When the loss of one Cl atom from adsorbed Al(C₂H₅)Cl₂ to the Al/Ru-terminated RuAl(110) surface, leaving Al(C₂H₅)Cl* and Cl* is calculated with harmonic transition-state theory on rev-vdW-DF2 (remark: this method missed its lab check on barriers; the saddle is mainly another motion than the bond's breaking), the log10 kf(200 °C) in s⁻¹ is 10.4, the log10 kf(300 °C) in s⁻¹ is 10.9, the log10 kf(400 °C) in s⁻¹ is 11.3, the log10(k_rev/s⁻¹) at 300 °C, per site at unit coverages is 11.6 and the log10 of the reactive sticking probability at 300 °C is 0.0.

When an O atom (bonded to 3 Ga; 3.20 Å from the defect) at interstitial H (charge +1; as a hydroxyl; nearest metals Ga at 2.3 Å, Ga at 2.5 Å, Ga at 2.5 Å, Ga at 2.7 Å and Zn at 2.8 Å) in non-crystalline Ga-Zn oxide of metal composition Ga:Zn = 2:1 is calculated with HSE06 on r2SCAN geometries (remark: such values missed their lab check; a learned potential made the glass; includes a lasting rearrangement of the glass), the ¹⁷O quadrupolar coupling constant C_Q is 6.64 MHz.

We ran DD-PBE0 on a N₂_i molecule in a-In-Ga-Zn-O at an In:Ga:Zn atomic ratio of 5:1:6 (adjacent to a void, where the 0 charge state is an intact N₂ molecule with one N coordinated to no cation and the other to Zn at 2.44 Å, EF at the conduction band edge, with respect to gaseous N₂) (remark: a learned potential made the glass; not checked against measurements; without dispersion; one site in one model; includes a lasting rearrangement of the glass) and found that its formation energy in charge state 0 is 1.44 eV.

We ran r²SCAN on a free-standing (110) nanofilm (thickness 0.47 nm) of tantalum carbide (space group Fm3̄m) (number of atomic layers N = 3) (remark: magnetic here, unlike the bulk, perhaps spuriously) and found that its g(EF), electronic density of states per atom at the Fermi level is 0.403 states/(eV atom).

When a C atom (in C6H18N3O3Ti; bonded to 3 H and N; one of 5 alike) of the adsorbed product of the step O-Ti(NMe2)3* + O3 → O-Ti(NMe2)2(NMeCH2-OOOH)* (earlier: Ti(NMe2)4 binds at O-H and loses NMe2 as HNMe2) on anatase TiO₂(001) hydroxylated to 4.7 terminal OH groups/nm² (0.78 nm⁻² coverage) is calculated with PBEsol ΔSCF on r2SCAN+rVV10 geometries (remark: its lab check passed, but had no case like this; the real surface's full reconstruction is left out; the product may have lower forms), the C 1s core-level binding energy (CLBE, from the surface's pre-adsorption vacuum level, aligned to one measured peak) is 290.92 eV.

When the reaction O-H* + O-AlCl2* → (O)2AlCl* + HCl (later ligand exchange; following O-H* + AlCl3 → O-AlCl2* + HCl; the grafted Al is bonded to one O and two OH of the surface) on a-Ta₂O₅ with 4.7 OH/nm² (slab model with a 1.27 nm² lateral cell) is calculated with RPBE//r2SCAN+rVV10 (remark: not checked against measurements; one patch of a glass that a learned potential made), the ΔE_rxn (separated products) is 0.92 eV, the E_rxn, adsorbed final state, no desorption is 0.87 eV and the desorption energy of the gaseous product is 0.05 eV.

We ran rev-vdW-DF2 on the band of the up-and-down vibration of H bonded to three Mo (mixed with the in-plane vibration of H bonded to three Mo; one mode per cell) at the reacting site before the step SiH3* → SiH2* + H* (earlier: SiH4 dissociates at its bond to H) on bare molybdenum (110) substrate (computational cell 1.1 nm² in area) (remark: such values missed their lab check in r2SCAN+rVV10) and found that its wave number (harmonic) is 1209 1/cm.

We ran PBEsol on a single Ag adatom at a B step (with a triangular microfacet) of Zr(0001) (remark: the same calculation in r2SCAN+rVV10 missed its lab check on metal adatoms) and found that its step-foot adsorption energy, E_ads = E(slab+atom) − E(slab) − E(atom) is -3.549 eV.

We ran r2SCAN+rVV10//rev-vdW-DF2 on IrCp(CO)2 adsorbed on Ir(211) precovered with 5.5 H per nm² (slab area 1.82 × 10⁻¹⁴ cm² per cell) (remark: the same calculation in rev-vdW-DF2 missed its lab check on clean surfaces; an adsorbate's ring lies on the surface, and has nearly left its metal; a pose with a barely broken bond is lower; an adsorbed state may be short-lived; it may split as it lands) and found that its change in adsorption energy relative to the clean surface (positive = weaker binding) is 1.27 eV.

When one CH4 molecule in TiSi₂O₆ in non-crystalline form (min.-energy site, 1 cell, d(center–nearest atom) = 3.24 Å in pristine glass, min. contact d(H···O) = 2.45 Å) is calculated with PBE0-D3(BJ) on r2SCAN+rVV10 geometries (remark: not checked against measurements; a learned potential made the glass), the solution energy E_sol (gas-phase reference, negative = bound) is -0.36 eV.

We ran r²SCAN on an In atom (bonded to 5 O; 3.82 Å from the defect) at an O vacancy holding two H (charge 0; as two H on metals; the missing O was bonded to 1 In, 1 Ga and 2 Zn; nearest metals Zn at 1.9 Å, Zn at 2.0 Å, In at 2.2 Å, Ga at 2.3 Å and Ga at 3.6 Å) in amorphous In-Ga-Zn-O (In:Ga:Zn = 1:4:1) (remark: such values missed their lab check, which had only other elements; a learned potential made the glass; includes a lasting rearrangement of the glass) and found that its ¹¹⁵In quadrupolar coupling constant C_Q is 118 MHz and its EFG tensor asymmetry is 0.65.

When a C atom (bonded to H, N and C; one of 2 alike) of intact adsorbed pyridine on clean GaN(101̄0) surface (1.01 nm⁻² coverage) is calculated with r2SCAN ΔSCF on r2SCAN+rVV10 geometries (remark: not checked against measurements; less sure, as electrons probably drifted into a level that the hole pulls down), the core-level C 1s binding-energy shift relative to C bonded to H, N and C in gaseous pyridine is 0.07 eV and the final-state (screening) part of the C 1s shift (relative to C bonded to H, N and C in gaseous pyridine) is -1.50 eV.